Computed values

rev-vdW-DF2 predicts that the band of the skeletal bend at N bonded to two C and Mo (mixed with the skeletal bend at Mo bonded to three N and O; torsion of CH3 bonded to N; one mode per cell) at the reacting site before the step O-Mo(NMe2)3* → O-MoH(NMe2)2* + MeN=CH2 (earlier: Mo(NMe2)4 binds at O-H and loses NMe2 as HNMe2) on α-cristobalite SiO2(101) slab bearing 4.9 single silanols (≡Si-OH) per square nanometer of surface (cell covering 1.6 square nanometres) (remark: such values missed their lab check in r2SCAN+rVV10; less sure, as it couples to atoms that were held) has a wave number (harmonic) of 294 cm⁻¹.